Computed values

compound & space group & case & method & remark & result & lab value \\
\hline
F$_3$OP & R$\bar{3}$m & - & r2SCAN+D4 & - & heat of formation -2.65 eV/atom & - \\
Cu2As2O7 & C2/m & - & r2SCAN & - & ρ 4.74 g/cm3; energy relative to the most stable decomposition products 9 meV per atom & Cu2As2O7 (monoclinic): density 4.67 g/cm³ \\
Co4SiP & P4/mmm & - & r2SCAN & - & heat of formation -0.25 eV/atom & - \\
BIr$_6$TaTi & P4/nmm & - & r2SCAN & - & ρ 18.48 g/cm3; energy relative to the most stable decomposition products 53 meV per atom; cohesive energy of the solid 7.52 eV/atom; density of states at the Fermi level 0.43 per eV per atom & - \\
Cl$_7$CoW & P4$_2$/mmc & - & r2SCAN+rVV10 & - & computed lowest direct bandgap 0.64 eV & - \\
Hf3GeO8 & Pca21 & - & HSE06 & - & net magnetic moment μ 0.00 Bohr magnetons per atom & - \\
CuP$_3$Si$_4$ & Cm & - & r2SCAN & - & net magnetic moment μ 0.00 Bohr magnetons per atom & - \\
CsI$_3$Ti & C2/m & - & r2SCAN+U & the magnetic order is undecided & largest atom-resolved magnetic moment 1.73 μB; magnetic polarization J 0.00 T; E(lowest non-FM order) − E(FM) 0.0 meV per magnetic atom & - \\
In$_2$Rb$_2$Tl & I4/mmm & - & r2SCAN+rVV10 & - & incompressibility 21 GPa & - \\
AgBiSe$_3$Sn & P3m1 & - & HSEsol & - & computed band gap E$_g$ 0.37 eV & - \\
AlBaH$_5$ & Pna2$_1$ & gap: G0W0, wavelength: 589, thickness: 500 & an independent-particle absorption spectrum (r2SCAN, shifted to G0W0's gap) & - & computed offset of the absorption edge above E$_g$ 0.19 eV; n(589 nm) 1.98; birefringence Δn at 589 nm 0.009 & - \\
Cl$_4$PdTl$_2$ & P4/mmm & - & DD-r2SCANH with spin-orbit coupling & - & excess of the smallest direct bandgap over the fundamental bandgap at the DD-r2SCANH level 0.84 eV & - \\
Ir$_2$OsSc & P4/mmm & - & r2SCAN & - & cell volume per atom 15.1 Å³/atom & - \\
Fe$_2$Na$_3$NiO$_6$ & C2/m & - & r2SCAN+U & the magnetic order is undecided & largest atom-resolved magnetic moment 3.97 μB; magnetic polarization J 0.00 T; E(lowest non-FM order) − E(FM) -1 meV per magnetic atom & - \\
Bi$_2$Ca$_8$K$_2$Pb$_3$ & I4/mmm & - & PBE & - & ρ 4.09 g/cm3; energy relative to the most stable decomposition products 25 meV per atom; cohesive energy of the solid 2.66 eV/atom & - \\
Nb$_2$ReRu & Fm$\bar{3}$m & - & PBE & - & incompressibility 250 GPa & - \\